Compound, Space group, System, Method, Result
BaSrCaMoO6, F-43m, -, r2SCAN, density 5.267 g/cm³; mean distance to the nearest neighbour 2.154 Å; lattice constant a 8.322 Å; mean distance from the Ca site to its 6 nearest neighbours 2.247 Å
Sc4As3S, Cmmm, on the lattice of Sc4As3Se, MACE-MPA-0 (machine-learned potential), lowest optical phonon at the zone centre (negative if imaginary) 94.18 cm⁻¹
HfZrGeN, "P-6m2, No. 187", using the HfZrSnN cell parameters, HSE06, density of states within about 0.2 eV of the Fermi level 0.349 states/eV per atom
AgCu2AsTe4, "I-42m, No. 121", "biaxial ε∥ = -0.8%, (001) plane", HSE06, volume 28.0 Å³/atom